Computed values

Task: estimate the HSE06 result for S-site Se (next to 4 Bi) in CsCuBi₂S₄ (space group P2₁/m) (site fraction 1/16) (remark: doubtful: the cells may differ in a second way, such as a distortion that only some of them made, so their differences needn't come from the stated change).
Answer: substitution energy -0.17 eV

Q: What does rMS-RPBEl give for Re substituting for Zn (site 2 of 2) in 4H-ZnS (space group P63mc) (1 in 16)?
A: The theoretical widest gap near the Fermi level is 1.321 eV and the theoretical gap between filled and empty levels is 0.065 eV.
Experimentally, undoped ZnS (4H, P63mc) has a band gap of 3.85 eV.